Computed values

Q: What does PBE0-D3(BJ) give for gaseous AuMe(PF3)?
A: The Au-C bond length (central atom to ligand) is 2.046 Å, the Au-P bond length (central atom to ligand) is 2.222 Å, the IAO atomic charge at the Au center is 0.28 e and the Bader charge of the central Au atom is 0.04 e.